[r²SCAN] N at the Cu(111)/α-quartz SiO₂(0001) coincidence interface with O-terminated SiO₂, most energetically favourable site, 1 impurity atom per 0.66 nm², cell matching 4:1, misorientation 0°, strain on SiO₂ 2.8%/2.8% (remark: an idealized interface, with no sites tried inside the SiO2): shortest N-Cu distance from the solute = 1.82 Å, Bader charge of the N solute = -1.20 e, Voronoi volume of the N solute = 8.2 Å³